HSE06 hybrid DFT run on monoclinic SnPb5Te6 (C2/m) finished: unit-cell edge length a = 7.947 Å, unit-cell parameter b = 13.76 Å, lattice constant c = 7.949 Å, D_calc = 7.779 g cm⁻³, mean nearest-neighbor separation = 3.219 Å, lattice angle β of the conventional cell = 109.5 deg
r2SCAN meta-GGA run on monoclinic IrZrSr2O6 (C2/m) finished: D_calc = 7.054 g cm⁻³, mean nearest-neighbor separation = 2.116 Å, unit-cell edge length a = 9.844 Å, unit-cell parameter b = 5.677 Å, lattice constant c = 5.738 Å, lattice angle β of the conventional cell = 125.5 deg
HISS run on C16H24B2P2 (P-1), at 2 GPa finished: calculated bandgap energy = 5.17 eV
GGA-PBEsol run on monoclinic Zr3Cd2O8 (C2/m), +0.5% biaxial strain in the (010) plane finished: volume per atom = 14.2 Å^3/atom
DFT-LDA run on tetragonal ordered Sn0.25Si0.75 (P-4m2), on the lattice of GeSi3 finished: average DOS within approximately ±0.2 eV of the Fermi level = 0.055 states/eV per atom
r2SCAN meta-GGA run on tetragonal CoHf2 (I4/mcm) finished: elastic modulus C33 = 237.8 GPa, elastic modulus C44 = 38.12 GPa, Poisson's ratio (Voigt–Reuss–Hill average) = 0.382
mBJ run on tetragonal GeSe2 (I-42d), at 6 GPa finished: reciprocal of the direction-averaged inverse hole effective mass = 0.400 m_0
r²SCAN+rVV10 run on monoclinic Nb2S2SeTe (Pm) finished: average Nb-site bond length (first coordination sphere) = 2.549 Å
GGA-PBEsol run on Ca2Ir4GaSi3 (P-4m2) finished: bulk modulus = 162 GPa
GGA-PBEsol run on trigonal CoAgNa2Cl6 (P-3m1) finished: electron effective mass = 1.49 m_0
PET-OMat-S (machine-learned potential) run on monoclinic CoMnC2 (Pm) (remark: without LO-TO splitting) finished: maximum zone-center phonon frequency (no LO-TO splitting) = 1059 1/cm
GGA-PBEsol run on tetragonal InCo6Ni (P4/mmm) finished: D_calc = 9.555 g cm⁻³, mean nearest-neighbor separation = 2.453 Å, unit-cell edge length a = 3.576 Å, lattice constant c = 7.165 Å, ⟨d⟩ from the In site to its 12 NNs = 2.601 Å
PET-OMAD-S+D3(BJ) (machine-learned potential) run on hexagonal AsSeBr (P63mc) finished: frequency of the lowest Γ-point optical mode (negative values denote imaginary frequencies) = 30.73 1/cm
BEEF-vdW run on tetragonal GaCo2Sc3 (P4/mmm), spins alternating (100) planes finished: average DOS within approximately ±0.4 eV of the Fermi level = 0.628 states/eV per atom, largest local spin magnetic moment μ_spin = 0.461 μB, energy difference ΔE relative to the calculation started from ferromagnetic (FM) order = 30.63 meV per Co atom
PET-OMat-S (machine-learned potential) run on Co2Pt (P-3m1) finished: volume per atom = 12.8 Å^3/atom
r2SCAN meta-GGA run on tetragonal Pd4MgSr2Sb3 (P-4m2), +2.4% biaxial strain in the (100) plane finished: volume per atom = 23.5 Å^3/atom
HSE06 hybrid DFT run on monoclinic ZnPbMg2Se4 (Pm) finished: average Se-site bond length (first coordination sphere) = 2.632 Å
r2SCAN meta-GGA run on cubic BiIrSe (P213) finished: calculated smallest valence-to-conduction band gap at the same k-point = 1.236 eV
DFT-LDA run on tetragonal Ag3V (I4/mmm) (remark: not the ground state) finished: net magnetization = 0.67 μ_B/atom
OFR2 run on tetragonal Hf7Ta (I4/mmm) (remark: doubtful: the cells may differ in a second way, such as a distortion that only some of them made, so their differences needn't come from the stated change) finished: average DOS within approximately ±0.2 eV of the Fermi level = 1.527 states/eV per atom
r2SCAN meta-GGA run on Ga2SSeTe (Cm) finished: ΔE_f = -0.60 eV atom⁻¹
GGA-PBEsol run on MnNi2Co (I4/mmm) finished: bulk modulus = 200 GPa
r2SCAN meta-GGA run on LuAlTa2N4O2 (Fmm2) (remark: doubtful: the gap is so narrow that the bands may be crossed or inverted) finished: calculated bandgap energy = 0.06 eV
r2SCAN meta-GGA run on rhombohedral AlIn4N4As (R3m), -1.2% uniaxial strain along [0001] finished: average Poisson strain = 0.316 %